Computed values

Hg3As2I2 (space group C2/m) (at 2 GPa) was studied in rVV10, where its volume equals 30.5 Å³/atom. Within r2SCAN+D3(BJ)-ATM, InGa2AlAs4 (space group Pmm2) (+0.8% biaxial strain in the (100) plane) is found to have an energy relative to the unstrained cell of 1.441 meV/atom and a mean in-plane stress, positive in tension of 1.198 GPa. Within HSE06, Fe4HfSi3 (space group P4/mmm) (-3% biaxial strain in the (001) plane) is found to have an energy relative to the unstrained cell of 36.75 meV/atom and a mean in-plane stress, positive in tension of -18.06 GPa. La4Sc (space group I4/m) was studied in PBEsol, where its elastic constant C33 equals 48.41 GPa, its elastic constant C44 equals 26.83 GPa, its Drude plasma energy (mean over directions) equals 3.557 eV, its Drude plasma energy (in the basal plane) equals 3.343 eV, its Drude plasma energy (along c) equals 3.951 eV and its resistivity times mean free path, ρλ (mean over directions) equals 13.31 10⁻¹⁶ Ω m².